First-principles data

NpCl3 (P63/m), (0001) surface, 8.4 Å film | HSE06 (remark: doubtful) | theoretical band-gap energy 3.48 eV
CdHgZn6Te8 (Cm) | r2SCAN+D3(BJ) | theoretical band-gap energy 1.10 eV
La$_{3}$Pd (110) surface (Cmcm), 11.0 Å thick layer | HSE12 | theoretical band-gap energy 0.00 eV
ZnAl4As4Se (R3m) | sX-LDA | theoretical band-gap energy 1.86 eV